α-quartz silicon(IV) oxide in P3₂21, no. 154, substitutional C impurity at the O site, charge -1, spin 1/2, about C1 symmetry, nucleus: O with 2 Si at 1.59 to 1.65 Å, 2.82 Å from the atom with the most spin; PBEsol on HSE06 geometries; isotropic ¹⁷O hyperfine coupling a: -14.9 MHz; axial ¹⁷O hyperfine coupling b (A∥ = a + 2b): -4.07 MHz; quadrupole coupling eQVzz/h of ¹⁷O: -4.75 MHz; net spin on the atom (in its Voronoi cell): 0.028 electrons
baddeleyite-type hafnium(IV) oxide, O–O complex (Oᵢ–Oᵢ), charge +1, spin 1/2, about C1 symmetry, nucleus: O with 1 O at 1.37 Å and 3 Hf at 2.21 to 2.82 Å, part of the defect and with the most spin; DD-PBE0 on HSE06 geometries; isotropic ¹⁷O hyperfine coupling a: -42.7 MHz; axial ¹⁷O hyperfine coupling b (A∥ = a + 2b): -104 MHz; net spin on the atom (in its Voronoi cell): 0.560 electrons